Crystal; System; Method; Remark; Number of original slab bonds still broken between the remaining atoms after relaxation; new-bond count of the slab between retained atoms, after relaxing
tetragonal α-cristobalite SiO2(101) with single silanols (4.9 per square nanometre) and 4.9 added HCl per square nanometre; one impact of a neutral 25 eV Ar atom, normal incidence, aimed 0.1 Å from the highest Si atom, on a line passing 1.42 Å from Cl 2.3 Å above the top and 0.07 Å from H 0.8 Å above the top, slab at 0 K; r2SCAN molecular dynamics; "not checked against measurements; one trajectory, not a mean"; 1; 1
Si(111) surface terminated by one H per top-layer Si, after replacement of 5.2 per nm² of the H by Br; one impact of a neutral 25 eV Ar atom, incident along the surface normal, on a trajectory passing 0.73 Å from the Br atom 2.2 Å above the top and 0.72 Å from the Si atom at the top, substrate at 0 K; r2SCAN molecular dynamics; "not checked against measurements; one trajectory, not a mean"; 3; 3